DFT results

HSE06 hybrid DFT gives near-interfacial C-site Si in the SiO$_2$/4H-SiC(11$\bar{2}$0) system (on the 4H-SiC side, 2.0 Å from interface 2, site with 4 Si nearest neighbors) (remark: one site in one model; its depth differs with its charge) a spin-only total magnetic moment of the supercell, charge state +2 of 0.00 μB, a d$_{min}$ of the Si atom (bond to O, q = +2) of 1.602 Å and an IAO-based partial atomic charge on Si at total charge +2 of 1.37 e. HSE06 hybrid DFT predicts that O vacancy with 2 added H atoms near the amorphous SiO$_2$/amorphous InGaZnO$_4$ interface (d$_{int}$ = 0.3 Å (in a-SiO$_2$, from interface #1)) (remark: one site in one model; the passivant doesn't stay bonded at the defect; its depth differs with its charge) has a spin-only total magnetic moment of the supercell, charge state +4 of 0.00 μB.